{"compound": "C-type Sc₂O₃", "system": "F_O–V_O pair, charge +1, atom: O with 4 Sc at 2.10 to 2.18 Å and 1 F at 2.71 Å, 2.6 Å from the defect", "method": "HSE06 ΔSCF on r2SCAN geometries", "remark": "such values missed their lab check", "O 1s core-electron binding energy shift (ΔCEBE) relative to the pristine lattice [eV]": 0.35}
{"compound": "amorphous In-Ga-Zn-O (In:Ga:Zn = 1:1:4)", "system": "Zn atom (with a share of the trapped electrons; neighbours O at 1.95, 2.00 and 2.09 Å; nearest metal Zn at 2.59 Å; 4.69 Å from the defect) at interstitial H (charge -1; as a hydroxyl; nearest metals Zn at 2.3 Å, Zn at 2.5 Å, Zn at 2.5 Å, Zn at 2.6 Å and Ga at 2.9 Å)", "method": "r2SCAN", "remark": "such values missed their lab check; a learned potential made the glass; it may ionize in a larger cell; metals trap two of the electrons, and in HSE06 such forms are almost never as stable as charge +1; includes a lasting rearrangement of the glass", "⁶⁷Zn NMR quadrupolar coupling parameter C_Q [MHz]": 19.8, "EFG asymmetry parameter η": 0.86}
{"compound": "ZB InP", "system": "C_P–O_P pair, charge 0, Cs symmetry, local vibrational mode: the 2nd highest of 6", "method": "r2SCAN", "remark": "the structure may be metastable in r2SCAN", "mode frequency (harmonic) [cm⁻¹]": 529, "ω_harm (64-site cell, 1 k-point) [cm⁻¹]": 527, "harmonic wavenumber ν̃ with the defect's carbon-12 atom replaced by carbon-13 [cm⁻¹]": 509}
{"compound": "4H-SiC", "system": "Be_Si–Cl_C pair, 4H polytype, charge +1, on the C site with 4 Si at 1.89 Å and the Si site with 4 C at 1.89 to 1.90 Å, atom: C with 1 Be at 1.80 Å and 3 Si at 1.85 Å, 1.8 Å from the defect", "method": "HSE06 ΔSCF on r2SCAN geometries", "remark": "such values missed their lab check", "carbon 1s core-electron binding energy minus its value at the same site in the defect-free lattice [eV]": -0.50, "C 1s XPS chemical shift vs. the mean of all carbon sites in the defect-free crystal [eV]": -0.47}
{"compound": "an O vacancy near the interface of amorphous Al2O3 on ZnO(11-20)", "system": "4.2 Å into the amorphous Al2O3 from interface 1, at a site bonded to 3 Al", "method": "HSE06", "remark": "one site in one model; one charge is only metastable; this method missed its lab check; includes rebonding", "defect transition level above the valence band of ZnO for charge 0 → +1, without lattice relaxation after the transition [eV]": 1.59, "E_rel (q: 0 → +1, after the vertical transition) [eV]": 1.93, "ΔQ = (Σ mi ΔR_i²)^½ between charge states +1 and 0 [amu^½ Å]": 4.8}
{"compound": "amorphous Ga-Zn oxide (Ga:Zn = 1:1)", "system": "Zn atom (bonded to 4 O; 2.38 Å from the defect) at an O vacancy (charge +2; the missing O was bonded to 2 Ga and 2 Zn; nearest metals Ga at 2.2 Å, Zn at 2.4 Å, Zn at 2.5 Å, Ga at 2.6 Å and Ga at 3.2 Å)", "method": "LAK on r2SCAN geometries", "remark": "such values missed their lab check; a learned potential made the glass", "⁶⁷Zn NMR quadrupolar coupling parameter C_Q [MHz]": -32.4}
{"compound": "amorphous In-Ga-Zn oxide (In:Ga:Zn = 1:4:1)", "system": "Ga atom (bonded to 4 O; 2.88 Å from the defect) at an O vacancy (charge +2; the missing O was bonded to 2 Ga and 1 Zn; nearest metals Ga at 2.2 Å, Zn at 2.5 Å, Ga at 2.9 Å, Ga at 3.0 Å and Ga at 3.2 Å)", "method": "r2SCAN", "remark": "not checked against measurements; a learned potential made the glass; includes a lasting rearrangement of the glass; without the cell's charged background, about 0.2 eV higher per unit of positive charge; with the core hole its sign may differ", "ΔEB(Ga 1s, initial state) with respect to the pristine-film Ga average [eV]": 0.21, "initial-state Ga 1s core-level binding energy shift relative to the same atom in the defect-free structure [eV]": 0.21}
{"compound": "GaAs", "space_group": "F-43m", "system": "Se on As's site at the Ga core of the 30° Shockley partial, Burgers vector 1/6⟨112⟩, line along ⟨110⟩, glide plane (111), core structure: glide set, with its core atoms paired along the line, one defect per 16.0 Å of line", "method": "dielectric-dependent r2SCAN hybrid on r2SCAN geometries", "remark": "the same calculation in r2SCAN missed its lab check in Si; includes the potential of a charged line, which depends on the cell", "defect–dislocation binding energy for q = +1, positive for attraction [eV]": 0.36}
{"compound": "TiN", "space_group": "Fm3̄m, no. 225", "system": "periodically ordered alloy containing 1 Nb_Ti per 8 Ti lattice sites, neutral Ti7NbN8 cell of symmetry Fm-3m, in tension along [100], other stresses relaxed", "method": "r2SCAN", "true tensile stress at 1% strain [GPa]": 5.34, "true tensile stress at 2.5% strain [GPa]": 12.4, "true tensile stress at 5% strain [GPa]": 21.6, "true tensile stress at 7.5% strain [GPa]": 28.3, "true tensile stress at 10% strain [GPa]": 32.2, "true tensile stress at 12.5% strain [GPa]": 33.8}
{"compound": "alpha-Al₂O₃", "space_group": "R3̄c, no. 167", "system": "Pt_Al, charge 0, spin 1/2, about C1 symmetry, nucleus: Al with 6 O at 1.84 to 1.99 Å, 2.81 Å from the atom with the most spin", "method": "HSE06", "remark": "the isotropic part lacks core polarization", "²⁷Al Fermi contact coupling A_iso [MHz]": -5.68, "²⁷Al dipolar hyperfine coupling b (A∥ = a_iso + 2b) [MHz]": 0.59}
{"compound": "GeH₄ on the fluorinated rutile SnO₂(110) surface carrying 4.7 terminal and 4.7 bridging F atoms per nm²", "system": "molecular adsorption, coverage 0.78 nm⁻²", "method": "RPBE-D3//r2SCAN+rVV10", "remark": "not checked against measurements; depends on the slab's thickness; at best metastable, as a reacted form is lower in r2SCAN+rVV10", "E_slab+ads − E_slab − E_ads,free [eV]": -0.19}
{"compound": "reaction Ni(acac)2* → Ni(acac)* + acac* on Al-terminated Ni2Al3(10-11)", "system": "acac: acetylacetonate", "method": "rev-vdW-DF2", "remark": "this method puts whole depositions too far uphill", "ΔrE for separately adsorbed species [eV]": -1.46}
{"compound": "polar orthorhombic HfO₂", "space_group": "Pca2₁, no. 29", "system": "W_Hf, charge -2, spin 1, about C1 symmetry, nucleus: Hf with 7 O at 2.04 to 2.30 Å and 1 W at 2.88 Å, 2.88 Å from the atom with the most spin", "method": "HSE06", "remark": "hardly checked against measurements for such a metal; this charge is never the stable one; the electron may be partly the host's own; the isotropic part lacks core polarization", "smallest-magnitude principal value of the ¹⁷⁷Hf hyperfine tensor [MHz]": -8.26, "intermediate-magnitude principal value of the ¹⁷⁷Hf hyperfine tensor [MHz]": -8.63, "¹⁷⁷Hf principal hyperfine coupling constant (largest in magnitude) [MHz]": -11.3}
{"compound": "amorphous Al2O3 between TiN(001) electrodes with 5.2 more O per nm²", "system": "O atom (bonded to 4 Al at 1.84 to 2.18 Å; 2.9 Å from the defect's centre; 5.0 Å into the amorphous Al2O3 from the electrode's outer plane) at an O vacancy (2.1 Å into the amorphous Al2O3 from the electrode's outer plane) in a stack", "method": "r2SCAN ΔSCF", "remark": "atoms' shifts narrowly missed their lab check; one small model of the interface; the stack has a lower, rebuilt form", "O 1s binding energy shift with respect to the same atom without the defect [eV]": 1.14}
{"compound": "amorphous In-Zn oxide (In:Zn = 2:1)", "system": "O atom (bonded to 4 In; 3.48 Å from the defect) at an O vacancy (charge 0; the missing O was bonded to 3 In and 1 Zn; nearest metals In at 1.6 Å, Zn at 1.8 Å, In at 2.0 Å, In at 2.9 Å and In at 3.7 Å)", "method": "LAK on r2SCAN geometries", "remark": "such values missed their lab check; a learned potential made the glass; includes a lasting rearrangement of the glass", "electric quadrupole coupling constant C_Q of the O-17 nucleus [MHz]": 3.02}
{"compound": "wurtzite ZnO", "space_group": "P6₃mc, no. 186", "system": "Feᵢ, q = +2, S = 4/2, without phonon–carrier scattering, n_def = 1×10²⁰ cm⁻³", "method": "PBEsol (partly with r2SCAN force constants) + T-matrix and Boltzmann transport", "remark": "the same calculation in r2SCAN missed its lab check on dopants that give free carriers; the defect's scattering is probably a little low; leaves out scattering by the defect's spin or reorientation; sensitive to a small gap between the defect's levels", "mean phonon-defect scattering rate τ⁻¹ at a frequency of 1.5 THz [ns⁻¹]": 62, "mean phonon-defect scattering rate τ⁻¹ at a frequency of 2 THz [ns⁻¹]": 24, "mean phonon-defect scattering rate τ⁻¹ at a frequency of 3 THz [ns⁻¹]": 93, "mean phonon-defect scattering rate τ⁻¹ at a frequency of 4 THz [ns⁻¹]": 95}